* MoO2 adsorbate on Mo(110): rev-vdW-DF2 (remark: this method missed its lab check on binding energies; some starts fell apart, so it may be short-lived) harmonic free energy of adsorption at 10 Pa and 200 °C -4.90 eV, harmonic free energy of adsorption at 10 Pa and 300 °C -4.61 eV, harmonic free energy of adsorption at 10 Pa and 400 °C -4.32 eV